## RuMoNb3 (C2/c), W atom occupying a Mo lattice site (WMo), 1/6 substitution
optB88-vdW results
electronic density of states near the Fermi level (within about 0.4 eV): 0.588 states/eV per atom